1T-CrTe2
functional: r2SCAN+rVV10
unscreened free-carrier plasma energy ħω_p: 4.30 eV
smallest principal value of unscreened ħω_p: 3.41 eV
lowest-energy plasmon: 17.88 eV
solar absorptance at zero transmittance: 54 %
T_lum (film thickness 10 nm): 39 %
spectral width of the hyperbolic regime: 0.00 eV

Sr2Ca6IrAu [Fm-3m]
functional: DFT (r2SCAN)
unscreened free-carrier plasma energy ħω_p: 3.14 eV
lowest-energy plasmon: 4.54 eV
width of the transparency window above the plasmon: 0.00 eV
−Re(ε)/Im(ε) at a wavelength of 633 nm: 0.74
solar absorptance at zero transmittance: 38 %
T_lum (film thickness 10 nm): 48 %

Ba2Sr [I4/mmm]
functional: DFT (r2SCAN)
unscreened free-carrier plasma energy ħω_p: 1.98 eV
smallest principal value of unscreened ħω_p: 1.78 eV
lowest-energy plasmon: 3.49 eV
width of the transparency window above the plasmon: 0.00 eV
−Re(ε)/Im(ε) at a wavelength of 633 nm: 0.74
solar absorptance at zero transmittance: 45 %

WNi3Rh [P21/m]
functional: DFT (r2SCAN)
unscreened free-carrier plasma energy ħω_p: 2.58 eV
smallest principal value of unscreened ħω_p: 1.94 eV
solar absorptance at zero transmittance: 36 %
T_lum (film thickness 10 nm): 11 %
spectral width of the hyperbolic regime: 0.00 eV
average interband ε₂ between 800 and 2500 nm: 58

LiNdGe2 [Pnma]
functional: DFT (r2SCAN)
unscreened free-carrier plasma energy ħω_p: 2.57 eV
smallest principal value of unscreened ħω_p: 1.93 eV
lowest-energy plasmon: 14.79 eV
solar absorptance at zero transmittance: 53 %
T_lum (film thickness 10 nm): 27 %
spectral width of the hyperbolic regime: 0.00 eV

YAl2Sn [P4/mmm]
functional: DFT (r2SCAN)
unscreened free-carrier plasma energy ħω_p: 7.21 eV
smallest principal value of unscreened ħω_p: 6.99 eV
lowest-energy plasmon: 14.49 eV
−Re(ε)/Im(ε) at a wavelength of 633 nm: 0.34
solar absorptance at zero transmittance: 28 %
T_lum (film thickness 10 nm): 17 %

TiCoB [P-62m]
functional: DFT (r2SCAN)
unscreened free-carrier plasma energy ħω_p: 3.66 eV
smallest principal value of unscreened ħω_p: 1.11 eV
lowest-energy plasmon: 13.88 eV
solar absorptance at zero transmittance: 42 %
T_lum (film thickness 10 nm): 16 %
spectral width of the hyperbolic regime: 0.35 eV

IrCuZn2 [Cmmm]
functional: DFT (r2SCAN)
unscreened free-carrier plasma energy ħω_p: 6.53 eV
smallest principal value of unscreened ħω_p: 4.87 eV
lowest-energy plasmon: 12.77 eV
−Re(ε)/Im(ε) at a wavelength of 633 nm: 0.23
solar absorptance at zero transmittance: 38 %
T_lum (film thickness 10 nm): 34 %

Sr2AuGaP [P21/m]
functional: r2SCAN+rVV10
unscreened free-carrier plasma energy ħω_p: 2.63 eV
smallest principal value of unscreened ħω_p: 1.24 eV
lowest-energy plasmon: 11.00 eV
solar absorptance at zero transmittance: 59 %
T_lum (film thickness 10 nm): 46 %
spectral width of the hyperbolic regime: 0.40 eV

NbCr2B4 [Immm]
functional: DFT (r2SCAN)
unscreened free-carrier plasma energy ħω_p: 3.59 eV
lowest-energy plasmon: 23.04 eV
solar absorptance at zero transmittance: 43 %
T_lum (film thickness 10 nm): 23 %
average interband ε₂ between 800 and 2500 nm: 42

W12SiB6 [Im-3]
functional: DFT (r2SCAN)
unscreened free-carrier plasma energy ħω_p: 2.66 eV
solar absorptance at zero transmittance: 42 %
T_lum (film thickness 10 nm): 18 %
average interband ε₂ between 800 and 2500 nm: 49

Ba2Pd4PtBi3 [P-4m2]
functional: r2SCAN+rVV10
unscreened free-carrier plasma energy ħω_p: 3.91 eV
smallest principal value of unscreened ħω_p: 2.36 eV
lowest-energy plasmon: 10.75 eV
−Re(ε)/Im(ε) at a wavelength of 633 nm: 0.13
solar absorptance at zero transmittance: 45 %
T_lum (film thickness 10 nm): 40 %

Au2Sb [Cmcm]
functional: DFT (r2SCAN)
unscreened free-carrier plasma energy ħω_p: 6.82 eV
smallest principal value of unscreened ħω_p: 6.33 eV
lowest-energy plasmon: 12.14 eV
−Re(ε)/Im(ε) at a wavelength of 633 nm: 1.0
solar absorptance at zero transmittance: 24 %
T_lum (film thickness 10 nm): 22 %

Mg2ZrPd2 [Cmmm]
functional: DFT (r2SCAN)
unscreened free-carrier plasma energy ħω_p: 5.75 eV
smallest principal value of unscreened ħω_p: 5.39 eV
lowest-energy plasmon: 10.30 eV
−Re(ε)/Im(ε) at a wavelength of 633 nm: 0.62
solar absorptance at zero transmittance: 33 %
T_lum (film thickness 10 nm): 35 %

Sr4Au3Ge [Pmm2]
functional: DFT (r2SCAN)
unscreened free-carrier plasma energy ħω_p: 3.04 eV
smallest principal value of unscreened ħω_p: 2.24 eV
lowest-energy plasmon: 10.90 eV
−Re(ε)/Im(ε) at a wavelength of 633 nm: 0.23
solar absorptance at zero transmittance: 48 %
T_lum (film thickness 10 nm): 48 %

Y4GaAl12 [Im-3m]
functional: DFT (r2SCAN)
unscreened free-carrier plasma energy ħω_p: 4.22 eV
lowest-energy plasmon: 14.52 eV
−Re(ε)/Im(ε) at a wavelength of 633 nm: 0.47
solar absorptance at zero transmittance: 31 %
T_lum (film thickness 10 nm): 15 %
average interband ε₂ between 800 and 2500 nm: 54

YPd9Au2 [P4/mmm]
functional: DFT (r2SCAN)
unscreened free-carrier plasma energy ħω_p: 4.38 eV
smallest principal value of unscreened ħω_p: 4.13 eV
−Re(ε)/Im(ε) at a wavelength of 633 nm: 0.52
solar absorptance at zero transmittance: 35 %
T_lum (film thickness 10 nm): 29 %
spectral width of the hyperbolic regime: 0.00 eV

La3Pd3Zn8 [Immm]
functional: DFT (r2SCAN)
unscreened free-carrier plasma energy ħω_p: 3.59 eV
smallest principal value of unscreened ħω_p: 3.05 eV
lowest-energy plasmon: 12.32 eV
−Re(ε)/Im(ε) at a wavelength of 633 nm: 0.33
solar absorptance at zero transmittance: 35 %
T_lum (film thickness 10 nm): 27 %

Mg5Sn2Ge2 [Cmce]
functional: DFT (r2SCAN)
unscreened free-carrier plasma energy ħω_p: 4.22 eV
smallest principal value of unscreened ħω_p: 0.95 eV
lowest-energy plasmon: 13.73 eV
−Re(ε)/Im(ε) at a wavelength of 633 nm: 0.07
solar absorptance at zero transmittance: 36 %
T_lum (film thickness 10 nm): 13 %

ZrTa2Mn3 [P4/mmm]
functional: DFT (r2SCAN)
unscreened free-carrier plasma energy ħω_p: 4.67 eV
smallest principal value of unscreened ħω_p: 4.25 eV
lowest-energy plasmon: 20.66 eV
solar absorptance at zero transmittance: 44 %
T_lum (film thickness 10 nm): 12 %
spectral width of the hyperbolic regime: 0.00 eV

MgInGa2 [Cmcm]
functional: DFT (r2SCAN)
unscreened free-carrier plasma energy ħω_p: 7.56 eV
smallest principal value of unscreened ħω_p: 5.19 eV
lowest-energy plasmon: 12.48 eV
−Re(ε)/Im(ε) at a wavelength of 633 nm: 0.52
solar absorptance at zero transmittance: 23 %
T_lum (film thickness 10 nm): 9 %

Sc3IrGe3 [Cmcm]
functional: DFT (r2SCAN)
unscreened free-carrier plasma energy ħω_p: 2.53 eV
smallest principal value of unscreened ħω_p: 2.35 eV
lowest-energy plasmon: 17.30 eV
solar absorptance at zero transmittance: 50 %
T_lum (film thickness 10 nm): 28 %
spectral width of the hyperbolic regime: 0.00 eV

Y4Pt3Cu [Pm]
functional: DFT (r2SCAN)
unscreened free-carrier plasma energy ħω_p: 3.43 eV
smallest principal value of unscreened ħω_p: 2.80 eV
lowest-energy plasmon: 12.47 eV
−Re(ε)/Im(ε) at a wavelength of 633 nm: 0.17
solar absorptance at zero transmittance: 43 %
T_lum (film thickness 10 nm): 36 %

TiNiAs [Pnma]
functional: DFT (r2SCAN)
unscreened free-carrier plasma energy ħω_p: 2.22 eV
smallest principal value of unscreened ħω_p: 1.92 eV
lowest-energy plasmon: 20.71 eV
solar absorptance at zero transmittance: 47 %
T_lum (film thickness 10 nm): 24 %
spectral width of the hyperbolic regime: 0.00 eV

ZrRh2Ag [P4/mmm]
functional: DFT (r2SCAN)
unscreened free-carrier plasma energy ħω_p: 4.26 eV
smallest principal value of unscreened ħω_p: 3.72 eV
lowest-energy plasmon: 9.54 eV
solar absorptance at zero transmittance: 43 %
T_lum (film thickness 10 nm): 10 %
spectral width of the hyperbolic regime: 0.00 eV

Y2Ni4IrGe3 [P-4m2]
functional: DFT (r2SCAN)
unscreened free-carrier plasma energy ħω_p: 4.08 eV
smallest principal value of unscreened ħω_p: 2.20 eV
lowest-energy plasmon: 16.24 eV
−Re(ε)/Im(ε) at a wavelength of 633 nm: 0.23
solar absorptance at zero transmittance: 40 %
T_lum (film thickness 10 nm): 30 %

Rb2TlAg2Br7 [I4/mmm]
functional: r2SCAN+rVV10
unscreened free-carrier plasma energy ħω_p: 2.42 eV
smallest principal value of unscreened ħω_p: 0.28 eV
lowest-energy plasmon: 1.58 eV
width of the transparency window above the plasmon: 0.00 eV
solar absorptance at zero transmittance: 68 %
T_lum (film thickness 10 nm): 92 %

Hf3PN6 [Cmc21]
functional: DFT (r2SCAN)
unscreened free-carrier plasma energy ħω_p: 2.58 eV
smallest principal value of unscreened ħω_p: 0.43 eV
lowest-energy plasmon: 14.35 eV
solar absorptance at zero transmittance: 71 %
T_lum (film thickness 10 nm): 81 %
spectral width of the hyperbolic regime: 1.27 eV

Na3CeF8 [Pm-3m]
functional: DFT (r2SCAN)
unscreened free-carrier plasma energy ħω_p: 1.32 eV
lowest-energy plasmon: 0.97 eV
width of the transparency window above the plasmon: 2.57 eV
solar absorptance at zero transmittance: 88 %
T_lum (film thickness 10 nm): 98 %
average interband ε₂ between 800 and 2500 nm: 0.51

Y6AsTe3S2 [C2/m]
functional: r2SCAN+rVV10
unscreened free-carrier plasma energy ħω_p: 3.01 eV
smallest principal value of unscreened ħω_p: 1.94 eV
lowest-energy plasmon: 16.52 eV
−Re(ε)/Im(ε) at a wavelength of 633 nm: 0.07
solar absorptance at zero transmittance: 52 %
T_lum (film thickness 10 nm): 49 %

Hf5ZnSb3 [P63/mcm]
functional: DFT (r2SCAN)
unscreened free-carrier plasma energy ħω_p: 2.79 eV
smallest principal value of unscreened ħω_p: 2.65 eV
lowest-energy plasmon: 18.48 eV
solar absorptance at zero transmittance: 44 %
T_lum (film thickness 10 nm): 24 %
spectral width of the hyperbolic regime: 0.00 eV

RuRh4Pt5 [P4/mmm]
functional: DFT (r2SCAN)
unscreened free-carrier plasma energy ħω_p: 7.35 eV
smallest principal value of unscreened ħω_p: 6.80 eV
−Re(ε)/Im(ε) at a wavelength of 633 nm: 1.1
solar absorptance at zero transmittance: 18 %
T_lum (film thickness 10 nm): 13 %
spectral width of the hyperbolic regime: 0.00 eV